Calculated properties

tetragonal Bi$_4$Nb$_{20}$O$_{13}$ (P4/mmm), (0 0 1) facet by r2SCAN -> surface energy 0.52 J/m²
hexagonal TiRe$_4$N$_3$ (P6$_3$/mmc), (0001) facet by r2SCAN -> surface energy 1.26 J/m²
Rh$_2$O$_3$(II), (1 0 0) facet by r2SCAN -> surface energy 1.57 J/m²
hexagonal Ba$_3$SbN (P6$_3$/mmc), (10$\bar{1}$1) facet by r2SCAN -> surface energy 0.51 J/m²
tetragonal Fe$_6$Be$_3$Ga$_2$Si$_5$ (P4/mmm), (0 0 1) facet by PBEsol -> surface energy 1.50 J/m²
trigonal MnFe$_6$Ge$_2$ (P$\bar{3}$m1), (01$\bar{1}$2) facet by r2SCAN -> surface energy 1.97 J/m²
rhombohedral Re$_3$B (R$\bar{3}$c), (01$\bar{1}$2) facet by r2SCAN -> surface energy 2.36 J/m²
orthorhombic La$_{13}$Bi$_{11}$O$_{24}$Se$_{12}$ (Amm2), (0 1 1) facet by r2SCAN -> surface energy 0.76 J/m²
tetragonal MgIn$_2$GeN$_4$ (I$\bar{4}$), (1 1 2) facet by r²SCAN+rVV10 (remark: may be polar) -> surface energy 2.26 J/m²
tetragonal Li$_2$GeV$_2$O$_8$ (P$\bar{4}$), (1 1 2) facet by r2SCAN -> surface energy 0.72 J/m²
orthorhombic Cs$_2$WO$_4$ (Pnma), (0 0 1) facet by r2SCAN -> surface energy 0.21 J/m²
trigonal Zr$_2$Nb (P$\bar{3}$m1), (0001) facet by r2SCAN -> surface energy 1.60 J/m²
rhombohedral Bi$_6$TeO$_{12}$ (R$\bar{3}$), (11$\bar{2}$0) facet by r2SCAN -> surface energy 0.27 J/m²
monoclinic Cs$_2$WOF$_6$ (Cc), (1 0 0) facet by r2SCAN (remark: perhaps lowered by a distortion) -> surface energy 0.21 J/m²
zincblende BeO, (1 1 0) facet by r2SCAN -> surface energy 1.66 J/m²
monoclinic Hf$_3$Ti$_2$Nb$_5$O$_{15}$N$_5$ (P2$_1$), (2 0 1) facet by r2SCAN -> surface energy 1.42 J/m²
monoclinic Co$_5$Pt$_2$ (C2/m), (3 1 $\bar{1}$) facet by r2SCAN -> surface energy 1.92 J/m²
Ba8Pb2Sn3Sb3O24 (Pm-3m), (310) surface by r2SCAN -> surface energy 0.95 J/m²
triclinic CdSnP$_8$ (P$\bar{1}$), (1 0 0) facet by r2SCAN -> surface energy 0.21 J/m²
Cu2Nb4O11 (Cc), (20-1) surface by r²SCAN+U (remark: may be polar) -> surface energy 1.00 J/m²
monoclinic NaAlSi$_6$O(CN$_2$)$_4$N$_6$ (P2$_1$), (1 0 $\bar{1}$) facet by r2SCAN -> surface energy 1.23 J/m²
Mg3GeN (Pm-3m), (100) surface by r2SCAN -> surface energy 0.92 J/m²
MnTiGeO5 (P-1), (1-10) surface by r²SCAN+U -> surface energy 0.91 J/m²
tetragonal Sr$_4$PtSb$_2$ (I$\bar{4}$2d), (1 0 0) facet by r2SCAN -> surface energy 0.52 J/m²
Ag2HgSiTe2Se2 (C2), (20-1) surface by r²SCAN+rVV10 (remark: perhaps lowered by a distortion) -> surface energy 0.39 J/m²
cubic In$_5$GaO$_8$ (F$\bar{4}$3m), (1 1 1) facet by r²SCAN+rVV10 -> surface energy 0.29 J/m²
Cs2TlIBr2 (P-3m1), (01-11) surface by r2SCAN -> surface energy 0.11 J/m²
monoclinic HfTiO$_4$ (P2/c), (1 1 0) facet by r2SCAN (remark: perhaps lowered by a distortion) -> surface energy 1.42 J/m²
Sr4Sb2Se (I-42d), (001) surface by r²SCAN+rVV10 (remark: may be polar) -> surface energy 0.74 J/m²
cubic Zn$_4$B$_6$O$_{13}$ (I$\bar{4}$3m), (1 1 0) facet by r2SCAN -> surface energy 1.28 J/m²
β-V2N (P-31m), (10-11) surface by r2SCAN -> surface energy 2.95 J/m²
tetragonal Li$_6$Cd$_5$SnSb$_4$ (I$\bar{4}$), (2 1 0) facet by r²SCAN+rVV10 -> surface energy 0.55 J/m²